Simulation summary

[r2SCAN ΔSCF] a-InGaZnO₄ (low density, 4.75 g/cc), O atom (neighbours Ga at 1.83 Å (which has 4 O), Zn at 1.90 Å (4 O), Ga at 1.96 Å (3 O); 2.8 Å from the defect) at interstitial H (charge -1; as H on metal; nearest metals Ga at 1.5 Å, Ga at 3.6 Å, Ga at 3.6 Å and Zn at 3.9 Å) (remark: not checked against measurements; a learned potential made the glass; usually not the lowest form at this charge; without the cell's charged background, about 0.2 eV higher per unit of positive charge): O 1s BE shift vs. mean O BE of the defect-free film = 0.70 eV
[r2SCAN ΔSCF] amorphous In-Ga-Zn oxide (In:Ga:Zn = 2:3:1), In atom (with a share of the trapped electrons; neighbours O at 2.10, 2.14, 2.25 and 2.41 Å; nearest metal Ga at 2.60 Å; 4.86 Å from the defect) at interstitial H (charge -1; as a hydroxyl; nearest metals Ga at 2.5 Å, In at 2.5 Å, Ga at 2.6 Å, Ga at 3.0 Å and Ga at 3.0 Å) (remark: not checked against measurements; a learned potential made the glass; it may ionize in a larger cell; metals trap two of the electrons, and in HSE06 such forms are almost never as stable as charge +1; without the cell's charged background, about 0.2 eV higher per unit of positive charge): In 3d BE shift vs. mean In BE of the defect-free film = -0.56 eV
[HSE] 4H-SiC, O_C-Va_Si, ground-state configuration in each charge state (remark: not checked against measurements): E(0/-) - E_VBM = 2.00 eV, pressure coefficient of the energy separation from the VBM up to the (0/-1) level = 5 meV/GPa, pressure derivative of the (0/-1) level depth below the conduction-band minimum = -2 meV/GPa
[GGA-PBEsol] Ti-site-substituted TiO₂ of α-PbO₂ type containing 1 Zr per 16-formula-unit cell, no external stress (remark: the same calculation in r2SCAN+rVV10 missed its lab check; these methods wrongly put other TiO2 phases below rutile; the α-PbO2-type cell's phonons weren't tested): total energy with respect to the rutile phase = -31.3 meV per formula unit
[PBE0-D3(BJ)//ωB97X-D3(BJ)] gas-phase DEA channel HfCl₃(NiPr₂) + e⁻ → HfCl₃ + NiPr₂⁻ (remark: not checked against measurements): thermochemical threshold at 0 K = 3.57 eV
[PBE0-D3(BJ)] gaseous Ti(tBu)4: total dipole moment = 0.00 D, HOMO energy, E_HOMO = -6.43 eV, theoretical frontier orbital energy gap = 5.25 eV, ZPVE = 1265.8 kJ mol⁻¹, entropy at 298 K and standard pressure = 671 J/(mol K), harmonic frequency of the strongest IR band = 2990 1/cm
[HSE] B-doped polar orthorhombic ZrO₂ (Pca2₁) with B on 6.25% of cation sites and charge-compensating vacancies on 1.56% of O sites, no applied stress, random alloy modelled by one Zr₃₀B₂O₆₃ SQS, single-domain, axis convention: 1 the longest axis, 3 parallel to P on the fluorite-referenced branch (remark: not checked against measurements): e33 piezoelectric coefficient = -0.49 C/m2, e31 piezoelectric coefficient = -1.33 C/m2, e32 piezoelectric coefficient = -1.28 C/m2, e15 piezoelectric coefficient = -0.24 C/m2, e24 piezoelectric coefficient = 0.57 C/m2
[PBE0-D3(BJ)//ωB97X-D3(BJ)] gas-phase ion-pair formation e⁻ + SiH2F(NsBu2) → SiH2(NsBu2)⁺ + F⁻ + e⁻ (remark: not checked against measurements): thermochemical threshold at 0 K = 9.17 eV
[PBE0-D3(BJ)] gaseous AlCl2(OEt): total dipole moment = 1.87 D, HOMO energy, E_HOMO = -8.62 eV, theoretical frontier orbital energy gap = 7.52 eV, ZPVE = 194.4 kJ mol⁻¹, entropy at 298 K and standard pressure = 394 J/(mol K), harmonic frequency of the strongest IR band = 1202 1/cm
[LAK on r2SCAN geometries] amorphous mixed oxide of indium, gallium and zinc in the atomic proportions 3:1:2, Zn atom (bonded to 4 O; 3.01 Å from the defect) at interstitial H (charge -1; as H on metal; nearest metals Zn at 1.7 Å, In at 1.9 Å, In at 2.8 Å, Zn at 3.0 Å and Zn at 3.2 Å) (remark: such values missed their lab check; a learned potential made the glass; usually not the lowest form at this charge; includes a lasting rearrangement of the glass): QCC C_Q for Zn-67 = -14.1 MHz
[RPA@PBEsol//r2SCAN+rVV10] NH3 adsorbed on bare NiSi(010), in the setting Pnma, whose b is the shortest axis, coverage 0.89 per nm², intact (remark: not checked against measurements; the thin slab distorts; the surface is metastable, as it has a lower form): E_slab+ads − E_slab − E_ads,free = -1.10 eV
[r2SCAN+rVV10] slab model of the orthorhombic Pca21 ZrO₂ (010) surface (free-standing, 6 cation layers), c as the polar axis, biaxial strain of +3%, no adsorbates (remark: not checked against measurements; it may have no barrier to the lower form; only metastable): relative polar displacement (film center/bulk, along P_bulk) = 130 %, size of the in-plane polar shift between the cation and anion sublattices in the middle of the film = 0.326 Å, magnitude of the out-of-plane cation–anion polar displacement at the film center = 0.000 Å
[RPBE//rev-vdW-DF2] bond scission of adsorbed CCHCH₂CH(O)CHC that gives CCHCH(O)CH₂CC* and H* on tungsten (110): activation energy from the adsorbed reactant = 0.60 eV
[scalar-relativistic r2SCAN] iron–yttrium neutral-atom pair in isolation, minimum-energy electronic state among those found: excitation energy from the lowest to the next electron configuration found at 0.3 Å = 0.46 eV, excitation energy from the lowest to the next electron configuration found at 0.35 Å = 0.44 eV, excitation energy from the lowest to the next electron configuration found at 0.45 Å = 0.97 eV, excitation energy from the lowest to the next electron configuration found at 0.5 Å = 0.31 eV, excitation energy from the lowest to the next electron configuration found at 0.6 Å = 0.13 eV, excitation energy from the lowest to the next electron configuration found at 1.6 Å = 0.43 eV
[r²SCAN] the CsCl-type RuAl(110) / 7 atomic planes of N-terminated rock-salt TiN(111) / CsCl-type RuAl(110) junction, listed from the bottom up, matched at 6:10:6 surface cells, strained by up to 1.6%, each crystal's close-packed rows turned from the last one's by 19° then 19° (remark: an idealized interface): interlayer distance between TiN and the upper RuAl = 1.65 Å, shortest N–Al interatomic distance at the upper RuAl/TiN interface = 1.90 Å, shortest N–Ru interatomic distance at the upper RuAl/TiN interface = 1.92 Å, shortest Ti–Al interatomic distance at the upper RuAl/TiN interface = 2.87 Å, shortest Ti–Ru interatomic distance at the upper RuAl/TiN interface = 2.65 Å
[HSE06 on r2SCAN geometries] amorphous mixed oxide of indium, gallium and zinc in the atomic proportions 2:1:1, O atom (bonded to 3 In and 1 Zn; 3.06 Å from the defect) at an O vacancy (charge +2; the missing O was bonded to 2 In and 2 Ga; nearest metals In at 2.2 Å, In at 2.5 Å, Ga at 2.5 Å, Ga at 2.6 Å and In at 3.0 Å) (remark: such values missed their lab check; a learned potential made the glass; includes a lasting rearrangement of the glass): electric quadrupole coupling constant C_Q of the O-17 nucleus = 2.73 MHz
[PBEsol on HSE06 geometries] α-quartz SiO₂, As_Si, charge 0, spin 1/2, about C2 symmetry, nucleus: O with 1 Si at 1.62 Å and 1 As at 1.82 Å, 1.82 Å from the atom with the most spin, mean of 2 alike (remark: this charge is never the stable one): ¹⁷O isotropic hyperfine coupling constant = -114 MHz, anisotropic ¹⁷O hyperfine coupling constant b (A∥ = a + 2b) = -37.5 MHz, e²qQ/h for ¹⁷O = -5.59 MHz, spin density integrated over the atom's Voronoi cell = 0.226 electrons
[RPBE//rev-vdW-DF2] bond scission of adsorbed HCN that gives CN* and H* on ruthenium (0001) (remark: not checked against measurements): ΔEr (each adsorbed species calculated separately) = -0.16 eV
[r2SCAN-D4//ωB97X-D3(BJ)] gas-phase bond fission of AlBr₂I yielding AlBrI + Br (remark: not checked against measurements): bond strength (BDE, 0 K) = 4.09 eV
[r2SCAN+rVV10] hydrogenated amorphous silicon (a-Si:H) containing 10% hydrogen (H₁₂Si₁₀₈ supercell), one H2 molecule (remark: not checked against measurements; a learned potential made the glass): energy of solution at the energetically preferred site (w.r.t. the free gas, negative means bound, median of 5 model cells) = -0.01 eV, ZPE-corrected solution energy at the most stable site (relative to the free gas, negative if bound, median of 5 cells) = 0.05 eV
[r2SCAN+rVV10] (001)-oriented polar orthorhombic Hf₀.₅Zr₀.₅O₂ (space group Pca2_1) between short-circuited (110)-oriented tungsten electrodes, 8 cation planes thick, ordered alloy, bcc W strained to fit the film, abrupt single-domain model, polarization counted from cubic fluorite, with Al in place of all the outermost cations and 1/2 O removed for each outermost cation at its top interface (remark: not checked against measurements; such voltages were far off in lab checks, mostly with the wrong sign): built-in potential at zero displacement field (top minus bottom electron barrier) = 0.16 V
[transition-state theory on optB88-vdW//r2SCAN+rVV10] Si(100) (2×1) reconstructed surface with every dimer atom capped by one Cl, reaction Ru(dmbd)(CO)3 → Ru(dmbd)(CO)2* + CO (Ru(dmbd)(CO)3 = tricarbonyl(2,3-dimethylbutadiene)ruthenium), at a gas pressure of 10 Pa, in a 1.18 nm² simulation cell (remark: r2SCAN+rVV10 missed its lab check on sticking probabilities; the saddle may be that of another motion): log10 of net reaction events per site per second at 150 °C, disregarding competing reactions = -12.9, log10 of net reaction events per site per second at 250 °C, disregarding competing reactions = -10.4, log10 of net reaction events per site per second at 350 °C, disregarding competing reactions = -8.7, log10 of net reaction events per site per second at 450 °C, disregarding competing reactions = -7.4
[r²SCAN] MgO (Fm-3m), diffusion of O-site F via O vacancies, path: the lowest for long-range travel, charge +1 (remark: a rival form or path lies close; a doubtful electronic state; not checked against measurements): diffusion barrier at -1.5% volume change under isotropic (hydrostatic) strain = 4.163 eV, diffusion barrier at +1.5% volume change under isotropic (hydrostatic) strain = 3.841 eV, activation energy for migration in the most favorable orientation, (001) biaxial strain of -2% = 4.260 eV, activation energy for migration in the most favorable orientation, (001) biaxial strain of +2% = 3.673 eV, migration energy at -1% strain under uniaxial stress along [110], most favorable orientation = 4.033 eV, migration energy at +1% strain under uniaxial stress along [110], most favorable orientation = 3.881 eV
[r2SCAN+rVV10 with PBEsol's Born charges and ε∞] perovskite modification of SrTiO₃, (111) film clamped to the lattice of BaSnO3, space group Cc, pseudocubic axes a ≤ b ≤ c, single domain at 0 K and fixed strain (remark: this method missed its lab check; the cell is polar, so this may be a frozen ferroelectric's response; omits the quantum motion that keeps real SrTiO3 non-polar): orientationally averaged static dielectric constant = 45.5, total (electronic + ionic) out-of-plane dielectric constant = 32.6, total (electronic + ionic) dielectric constant along a = 34.0, static dielectric constant along b = 51.1, εc(0) = 51.3
[HSE06 ΔSCF on r2SCAN geometries] amorphous mixed oxide of indium, gallium and zinc in the atomic proportions 5:1:6, Zn atom (neighbours O at 1.92, 2.00, 2.01 and 2.02 Å; nearest metal Zn at 2.86 Å; 3.33 Å from the defect) at an O vacancy (charge +2; the missing O was bonded to 1 In, 1 Ga and 1 Zn; nearest metals Zn at 2.4 Å, Ga at 2.7 Å, In at 2.8 Å, Zn at 3.2 Å and Zn at 3.3 Å) (remark: not checked against measurements; a learned potential made the glass; without the cell's charged background, about 0.2 eV higher per unit of positive charge): Zn 2p BE shift vs. mean Zn BE of the defect-free film = -0.32 eV
[GGA-PBEsol] Ta(110) with 1/4 ML of substitutional Pt in the topmost layer (remark: the added element's arrangement is assumed): workfunction = 4.5 eV
[scalar-relativistic MP2] an isolated pair of neutral Fe and Rh atoms, lowest electronic state found, head-on collision, by centre-of-mass energy (remark: not checked against measurements): closest-approach distance at 100 eV = 1.008 Å, closest-approach distance at 300 eV = 0.803 Å, closest-approach distance at 1000 eV = 0.601 Å, closest-approach distance at 3000 eV = 0.424 Å
[binary-encounter-Bethe (BEB) theory on Hartree-Fock orbitals with an ωB97M-V threshold] gaseous FeS, name: iron monosulfide (remark: not checked against measurements; Hartree-Fock's electronic state may differ from DFT's): total ionisation cross section σ_ion for 10 eV electrons = 0.306 Å², total ionisation cross section σ_ion for 12 eV electrons = 0.888 Å², total ionisation cross section σ_ion for 15 eV electrons = 2.09 Å², total ionisation cross section σ_ion for 20 eV electrons = 3.67 Å², total ionisation cross section σ_ion for 30 eV electrons = 5.53 Å², total ionisation cross section σ_ion for 50 eV electrons = 6.75 Å²
[rev-vdW-DF2] β-Si3N4(0001) with 6.0 OH and 6.0 NH per nm², ordered monolayer of the silanetriol C11H26O4Si (O-H* + R-Si(OH)3 → O-Si(OH)2R* + H2O, R = 11-hydroxyundecyl), 4 molecules per nm², 2 per cell (remark: this kind of calculation missed its lab check; the silanes aren't cross-linked): coating thickness t (highest atom of the surface before coating to highest atom of the monolayer, H ignored) = 16.8 Å
[transition-state theory on optB88-vdW//r2SCAN+rVV10 (no better than guessing on published processes)] bare W(110) versus amorphous Si3N4 with 4.3 NH2 and 4.3 NH per nm², initial uptake of HfI4 after the inhibitor aniline (100 Pa; a full layer wherever it stays), precursor at 10 Pa (remark: r2SCAN+rVV10 missed its lab check on sticking probabilities; first steps on ideal surfaces, not a film's selectivity; one patch of a glass that a learned potential made; the slab has a lower form; this approach missed its lab check on selectivity; uptake on Si3N4 may be too high; uptake on W(110) may be too high): log10 of the relative uptake rate on W(110) versus Si₃N₄ at 150 °C = 0.0, log10 of the relative uptake rate on W(110) versus Si₃N₄ at 250 °C = 0.0, log10 of the relative uptake rate on W(110) versus Si₃N₄ at 350 °C = 0.0
[HSE06 ΔSCF on r2SCAN+rVV10 geometries] gaseous tetrakis(dimethylamido)hafnium (Hf(NMe2)4), Hf atom (bonded to 4 N), free molecule (remark: its lab check passed, but lacked some of these elements; its calibration, in a metal, may not carry over; less sure for a transition metal in a compound): Hf 4f7/2 core-electron binding energy (CEBE) relative to vacuum after calibration to a single measured line = 20.19 eV
[scalar-relativistic r2SCAN] an isolated pair of neutral Ni and As atoms, lowest electronic state found, spin-unrestricted: net number of unpaired electrons at 0.25 Å = 1, net number of unpaired electrons at 0.3 Å = 1, net number of unpaired electrons at 0.35 Å = 3, net number of unpaired electrons at 0.4 Å = 3, net number of unpaired electrons at 0.45 Å = 3, net number of unpaired electrons at 0.5 Å = 3